Formula, System, Functional, Remark, Result
second transition state in the aqueous oxidation of the Ga-P bond of Ga(OH)2(H2O)-PH2 (a cluster model of GaP) by H2O2 with H3O⁺, "3 further explicit waters, etchant at 1 mol/L, its parts already together, multistep oxidation; at this point: H transfer", ωB97M-V/SMD//B3LYP-D4, -, Wiberg bond order between the central Ga and the leaving P 0.74; central Ga atomic charge (IAO) 1.17 e; leaving P atom charge (IAO) 0.90 e
the fcc Ir(111) / MnP-type NiSi(010) junction, "listed from the bottom up, matched at 13:3 surface cells, strained by up to 2.6%, each crystal's close-packed rows turned from the last one's by 3°", PBEsol+SOC + Landauer transport, the same calculation in r2SCAN missed its lab check on sharp joins of pure metals; an idealized interface, RA 1.33 fΩ m²; 1 − T̄ for electrons incident from the lower Ir (T̄ = mean transmission probability) 77.7 %; average reflection probability of electrons arriving from the overlying NiSi 28.5 %; Landauer conductance per unit area 0.4001 ×10¹⁵ S/m²
amorphous HfO2 surface carrying 6.7 × 10¹⁴ OH/cm², "band of the Hf-O stretch of OH bonded to Hf (3 modes per cell), 1.2 nm² surface cell", rev-vdW-DF2, "one small patch, and a learned potential made the glass", average interatomic distance in the bonds that stretch 2.027 Å
product complex of the gas-phase ligand exchange Ru(C2H5)Cp(CO)2 + AlH3 → RuHCp(CO)2 + AlH2(C2H5), spin multiplicity 1, PW6B95-D3(BJ)//ωB97X-D3(BJ), not checked against measurements, enthalpy relative to the separated reactants at 298 K -120.8 kJ mol⁻¹
"rearranged form of bare C54-TiSi2(001), after adsorbing 5.1 Cl per nm²", "reaction HCl(g) → Cl(surface) + 1/2 H2(g), 1.57 nm² supercell", r2SCAN+rVV10, "not checked against measurements; a rebuilt layer, which a real surface needn't reach", average ΔE of reaction over the coverage range from zero to the present coverage -1.83 eV
a-InGaZnO (In:Ga:Zn = 1:3:2), "O atom (bonded to 1 In, 1 Ga and 2 Zn at 1.85 to 2.15 Å), undefected host, quenched structure no. 2", r2SCAN, such values missed their lab check; a learned potential made the glass, electric quadrupole coupling constant C_Q of the O-17 nucleus 1.81 MHz; asymmetry parameter of the nuclear quadrupole interaction 0.32
additional Ga atom in organosilicate glass (SiCOH) with a 25% fraction of CH2 bridging groups, "charge state +1, E_F at midgap, averaged over the lowest-energy site of each cell", r2SCAN+rVV10 on r2SCAN geometries, not checked against measurements; the glass is a bond-switching model, dissolution energy relative to bulk Ga 1.54 eV; solution energy (atomic Ga reference) -1.49 eV
non-crystalline Ta2O5 with 4.7 surface OH groups per square nanometer, "reaction O-H* + HfCl4 → O-HfCl3* + HCl, 1.27 nm² supercell, gas pressure 10 Pa", transition-state theory on ωB97M-V//r2SCAN+rVV10, r2SCAN+rVV10 missed its lab check on sticking probabilities; a lower path may exist; one patch of a glass that a learned potential made; other bonds change too; the slab has a lower form; with estimated vibrations, "lg(r_net / s⁻¹) per site, competing pathways excluded, T = 150 °C 3.2; lg(r_net / s⁻¹) per site, competing pathways excluded, T = 250 °C 4.1; lg(r_net / s⁻¹) per site, competing pathways excluded, T = 350 °C 4.1; lg(r_net / s⁻¹) per site, competing pathways excluded, T = 450 °C 4.0"
Si(001)-(2×1)-Cl surface, "reaction P(SiH3)3(g) + Cl* → P(SiH3)2* + SiH3Cl(g) (exchange with a surface group; the two bonds swap partners) at a surface Ge atom next to Si, 2.36 nm² supercell", transition-state theory on ωB97M-V//r2SCAN+rVV10, not checked against measurements, "log10 of the surface reaction rate constant in s⁻¹, starting from the adsorbed state, at 800 °C 5.4; log10 of the surface reaction rate constant in s⁻¹, starting from the adsorbed state, at 1000 °C 6.0"
monoclinic Ga2O3, "Er incorporated on the Ga sublattice, octahedral Ga site, neutral charge state, defect concentration 1 × 10²⁰ cm⁻³", PBEsol (partly with r2SCAN force constants) + T-matrix and Boltzmann transport, the same calculation in r2SCAN missed its lab check, average phonon-defect scattering rate at 1.5 THz due to force-constant changes only 2.1 ns⁻¹; average phonon-defect scattering rate at 2 THz due to force-constant changes only 14 ns⁻¹; average phonon-defect scattering rate at 3 THz due to force-constant changes only 62 ns⁻¹; average phonon-defect scattering rate at 4 THz due to force-constant changes only 54 ns⁻¹; average phonon-defect scattering rate at 6 THz due to force-constant changes only 37 ns⁻¹
"methyl-terminated amorphous SiO2 with residual OH (2.8 Si-CH3 and 1.4 OH per nm²), a model of SiOCH", "reaction O-H* + Ru(EtCp)2 → O-Ru(EtCp)* + EtCpH (Ru(EtCp)2 = bis(ethylcyclopentadienyl)ruthenium) at a full inhibitor layer of butyltrihydroxysilane (bound by Si(nBu)(OH)3 → SiC4H11O3* + H*; 2.8 per nm²), less one molecule per cell,, surface cell area 1.45 nm²", HSE06-D3(BJ)//r2SCAN+rVV10, not checked against measurements; one patch of a glass that a learned potential made; the slab may have a lower form, "apparent barrier (transition state vs. separated reactants) 2.09 eV; activation energy from the adsorbed state 3.05 eV; increase in TS energy caused by the inhibitor, relative to the uninhibited surface, each at its best site 0.85 eV; energy of the adsorbed products relative to the separated reactants 1.24 eV; ΔE_rxn (separated reactants → separated products) 2.05 eV"
short-circuited Hf(0001)/HfO2(001)/Hf(0001) capacitor with a polar Pca2_1 film, "8 cation monolayers, misfit taken up by straining the hcp Hf, atomically abrupt interfaces, no domain walls, polarization referred to the cubic fluorite structure", LDA on r2SCAN+rVV10 geometries, not checked against measurements; the electrode is strained by up to 5.6%, out-of-plane electric field in the film (negative when opposite to the polarization) 2.4 MV/cm